DFT results

α′-CoFe, (110)-oriented surface, 8.0 Å film | revPBE | WF: 4.42 eV
rutile VO₂ (space group No. 136), (100)-oriented surface, 4.5 Å film | LDA | WF: 5.53 eV; vs experiment: VO2 (P21/c): work function = 4.81 eV
half-Heusler YAuPb, (110)-oriented surface, 9.5 Å film | PBE (remark: doubtful) | WF: 3.37 eV
AlAs, (001) slab, about 8 Å thick, with Ga for the outermost Al | PW91 | WF: 4.78 eV